DFT results

YAlO₃ (yttrium orthoaluminate) in R-3, no. 148 was studied in B3LYP, where its calculated band gap equals 6.9 eV.
InGa₂N₃ in Cmc2₁, no. 36 was studied in PBE0@PBE, where its calculated band gap equals 2.8 eV.
Within rev-vdW-DF2, MoSSe in C2/m, no. 12 is found to have a hole mass (harmonic mean over directions) of 0.830 m_e.
Within GGA-PBEsol, IrCoSi₄ in R-3m, no. 166 is found to have a lattice constant a of 3.853 Å, a lattice constant c of 19.39 Å, a density of 7.265 g/cm³, a mean distance to the nearest neighbour of 2.314 Å and a shortest distance between two atoms of 2.258 Å.
The (100) facet of NaPd₃ in I4/mmm, no. 139 (7.9 Å thick layer) was studied in GGA-PBEsol, where its mean distance to the nearest neighbour equals 2.705 Å, its distance between the film's outermost nuclei equals 7.030 Å and its shortest distance between two atoms equals 2.648 Å.
The (001) facet of OsSbSe in P2₁/c, no. 14 (8.9 Å thick layer) was studied in GGA-PBE (remark: doubtful: it includes the strain energy of another functional's geometry), where its surface energy equals 1.2 J/m2.
Within GGA-PBEsol, Ta_Zr in HfZrO₄ (HZO) in Pmmn, no. 59 (on 1 of 8 sublattice sites) (remark: doubtful: the moment doesn't fit the electron count, so bands are partly filled on this k-mesh) is found to have a net spin moment of the cell of 0.875 μB and a largest spin moment on one atom of 0.290 μB.
BiInSe3 in R3m was studied in r2SCAN+D4 (remark: doubtful: it includes the strain energy of another functional's geometry), where its energy of formation equals -0.5 eV/atom.
The (001) facet of C49 titanium disilicide (7.1 Å thick layer) was studied in GGA-PBEsol, where its work function equals 4.5 eV. Measurements on TiSi2 (Fddd) find a work function of 3.95 eV.
Within PBEsol0, the (100) facet of tetragonal zirconium oxysulfide (19.9 Å thick layer) is found to have a calculated smallest direct gap of 2.571 eV.
The (11-20) facet of CoNiSi₄ in R-3m, no. 166 (7.5 Å thick layer) was studied in WC, where its density of states within about 0.2 eV of the Fermi level equals 0.387 states/eV per atom.
The (010) facet of TiTaWMo in Cmm2, no. 35 (9.1 Å thick layer) was studied in DFT-LDA, where its mean distance to the nearest neighbour equals 2.665 Å, its distance between the film's outermost nuclei equals 6.806 Å and its shortest distance between two atoms equals 2.635 Å.
Within HSE06@PBE, the (10-11) surface of PbSb2O6-type SrSb2O6 in P-31m (10.5 Å film) is found to have an electron affinity of 4.4 eV.
Within GLLB-SC, the (110) facet of rock-salt barium sulfide (15.7 Å thick layer) is found to have a calculated smallest direct gap of 4.097 eV. In the lab, bulk BaS (NaCl structure, Fm-3m) shows a smallest direct gap of 3.94 eV (2 K, at X).
In₂GaAlN₄ in Pm, no. 6 was studied in LAK (remark: doubtful: it includes the strain energy of another functional's geometry), where its energy of mixing from Ga3AlN4 and In3AlN4 in the Pm structure equals -1.341 meV/atom.
Within PBE+U, V_Bi× (site 2 of 2) in ScBi₂FeO₆ in R3, no. 146 (30 atoms/cell) (remark: not the ground state; doubtful: the cell may not be fully relaxed) is found to have a net spin moment of the cell of 12.01 μB and a largest spin moment on one atom of 4.338 μB.